formula  symmetry  system  theory  valence band maximum below the vacuum level [eV]
lithium nitride hydride (Li4NH)  I4_1/a  (001) slab, 4.9 Å film  rSCAN  2.69